Computed values

Q: What does B3LYP-D4/C-PCM with 12 explicit outer waters give for Ru(C₆H₄N₃)(H₂O)₅⁺ (aq) (octahedral, singlet, ligand bound by 1 ring N; ligand, in any protonation state: benzotriazole)?
A: The Ru–N(ligand ring) bond length (mean) is 1.995 Å, the ⟨r(Ru–OH2)⟩ is 2.158 Å, the number of H-bonds donated to outer-shell waters is 9 and the number of H-bonds accepted from outer-shell waters is 7.

Task: estimate the B3LYP-D4/C-PCM with 12 explicit outer waters result for aqueous [Ru(C7H6N2)(OH)(H2O)4]²⁺ (octahedral, doublet, ligand bound by 1 ring N, protonated at ring N; ligand, in any protonation state: benzimidazole).
Answer: Ru–N(ligand ring) bond length (mean) 2.035 Å, average ruthenium–hydroxide bond distance 1.963 Å, ⟨r(Ru–OH2)⟩ 2.101 Å, number of H-bonds donated to outer-shell waters 10 and number of H-bonds accepted from outer-shell waters 2